According to PET-OMat-S (machine-learned potential), the (11-20) L11 CoPt surface (5.4 Å thick) has a surface energy of 2.15 J/m^2.
At the DFT-PBEsol level, the (001) orthorhombic ZrPt surface (space group Cmcm) (8.5 Å thick) shows a surface energy of 2.12 J/m^2.
At the PW91 level, the (11-20) surface of LuScSbBi (space group R3m) (8.6 Å film) (remark: doubtful: it includes the strain energy of another functional's geometry) shows a surface energy of 0.93 J/m^2.
At the DFT-PBEsol level, the (001) cubic PdSe2 surface (12.5 Å thick) (remark: doubtful: it includes the strain energy of another functional's geometry) shows a surface energy of 0.47 J/m^2.
At the PBE+D3(BJ) level, the (010) monoclinic AgBi2S3Br surface (space group P2_1/m) (6.0 Å thick) (remark: doubtful: it includes the strain energy of another functional's geometry) shows a surface energy of 0.74 J/m^2.
At the MACE-MPA-0 (machine-learned potential) level, the (010) monoclinic TaNbAl6 surface (space group C2/m) (9.6 Å thick) shows a surface energy of 2.05 J/m^2.
At the DFT-PBE level, the (110) CsCl-type AlPt surface (6.5 Å thick) (remark: doubtful: it includes the strain energy of another functional's geometry) shows a surface energy of 1.10 J/m^2.
At the DFT-PBE level, the (10-10) trigonal HfTa2C3 surface (space group P-3m1) (5.5 Å thick) shows a surface energy of 3.72 J/m^2.
At the DFT-PBE level, the (100) surface of Mn2Sb (space group P4/nmm) (7.7 Å film) (remark: not the ground state; doubtful: it includes the strain energy of another functional's geometry) shows a surface energy of 1.07 J/m^2.
According to PET-OMat-S (machine-learned potential), the (001) C54 TiSi2 surface (10.6 Å thick) has a surface energy of 1.71 J/m^2.
At the WC level, the (101) C16 Zr2Fe surface (4.2 Å thick) (remark: doubtful: it includes the strain energy of another functional's geometry) shows a surface energy of 2.00 J/m^2.
According to DFT-PBEsol, the (110) half-Heusler LiCdAs surface (space group F-43m) (4.5 Å thick) (remark: doubtful: it includes the strain energy of another functional's geometry) has a surface energy of 0.60 J/m^2.
At the DFT (LDA) level, the (010) orthorhombic TiSi surface (space group Cmmm) (12.3 Å thick) shows a surface energy of 1.49 J/m^2.
At the PET-OMat-S (machine-learned potential) level, the (010) orthorhombic Fe3Pd surface (space group Cmmm) (4.2 Å thick) shows a surface energy of 1.88 J/m^2.
According to DFT (LDA), the (001) monoclinic Pd3Ni surface (space group C2/c) (4.4 Å thick) (remark: doubtful: it includes the strain energy of another functional's geometry) has a surface energy of 1.92 J/m^2.
According to MACE-MPA-0 (machine-learned potential), the (10-10) hexagonal TaN surface (space group P6_3/mmc) (7.7 Å thick) has a surface energy of 1.87 J/m^2.
According to DFT-PBE, the (0001) surface of beta-Ge3N4 (space group P63/m) (6.2 Å film) (remark: doubtful: it includes the strain energy of another functional's geometry) has a surface energy of 1.89 J/m^2.
At the DFT-PBEsol level, the (111) antifluorite Mg2Pb surface (12.0 Å thick) shows a surface energy of 0.46 J/m^2.
According to DFT (r2SCAN), the (010) monoclinic GaAlAs2 surface (space group Cm) (8.0 Å thick) has a surface energy of 0.70 J/m^2.
At the LAK level, the (0001) surface of SnO2 (space group P3221) (10.4 Å film) (remark: doubtful: it includes the strain energy of another functional's geometry) shows a surface energy of 0.90 J/m^2.
At the PW91 level, the (100) orthorhombic PdNiGeSi surface (space group Pmn2_1) (7.0 Å thick) (remark: doubtful: it includes the strain energy of another functional's geometry) shows a surface energy of 1.28 J/m^2.
At the revTPSS level, the (100) tetragonal HfO2 surface (9.0 Å thick) (remark: doubtful: it includes the strain energy of another functional's geometry) shows a surface energy of 1.60 J/m^2.
At the DFT-PBEsol level, the (010) orthorhombic BiSeI surface (space group Pnma) (8.4 Å thick) (remark: doubtful: it includes the strain energy of another functional's geometry) shows a surface energy of 0.32 J/m^2.
According to DFT (r2SCAN), the (010) orthorhombic NbW2MoSi8 surface (space group Cmmm) (7.9 Å thick) (remark: doubtful: it includes the strain energy of another functional's geometry) has a surface energy of 2.36 J/m^2.